According to r²SCAN+rVV10, monoclinic Cu1 In1 S1 Te1 in Cc has a direction-averaged hole mass mh (harmonic mean) of 0.536 mₑ. At the PBEsol level, triclinic Al1 Ga3 P4 S12 Se4 in P1 shows a direction-averaged hole mass mh (harmonic mean) of 0.708 mₑ and an excess enthalpy over a mechanical mixture of P1 AlPS3Se and P1 GaPS3Se of -0.011 meV atom⁻¹. At the r²SCAN+D3(BJ) level, monoclinic Hf1 Mo1 O5 in C2/c (remark: doubtful) shows a direction-averaged hole mass mh (harmonic mean) of 0.634 mₑ. According to N12, orthorhombic Cd1 Hg2 Se4 Sn1 in Pmn21 (remark: doubtful) has a direction-averaged hole mass mh (harmonic mean) of 0.894 mₑ. At the LDA level, a sheet of alpha-ZrNCl in Pmmn (3 layers) shows a direction-averaged hole mass mh (harmonic mean) of 0.450 mₑ. According to PBEsol, trigonal Bi3 S18 Sb1 Si6 in P3 (remark: doubtful) has a direction-averaged hole mass mh (harmonic mean) of 0.906 mₑ. According to vdW-DF2, monoclinic Mg4 S4 Se1 Te1 Zn2 in Cm has a direction-averaged hole mass mh (harmonic mean) of 0.641 mₑ and an excess enthalpy over a mechanical mixture of Cmc21 Mg2ZnS2Se and Cmc21 Mg2ZnS2Te of 4.075 meV atom⁻¹. According to LDA, SnGe3Se4S4 in P1 has a direction-averaged hole mass mh (harmonic mean) of 0.524 mₑ.